Simulation summary

| Crystal | Space group | System | Method | Remark | Highest power factor over relaxation time (300 K) [×10¹⁰ W/(m K² s)] | Highest power factor over relaxation time (600 K) [×10¹⁰ W/(m K² s)] | Highest power factor over relaxation time (900 K) [×10¹⁰ W/(m K² s)] |
|---|---|---|---|---|---|---|---|
| beta-gold monoselenide | - | hole transport | HSE06 + spin-orbit coupling | - | 10 | 29 | 48 |
| orthorhombic Sr2ScGaO5 | - | CB electrons | r2SCAN + spin-orbit coupling | - | 2.8 | 7.7 | 13 |
| CaSn5Se6 | C2/m | holes | HSE06 + spin-orbit coupling | - | 9.7 | 31 | 55 |
| C12H12F4O8Zn | P-1 | holes | r2SCAN + spin-orbit coupling | The holes are so heavy that they may hop rather than move in bands, which the calculation assumes | 1.4 | 1.1 | 2.1 |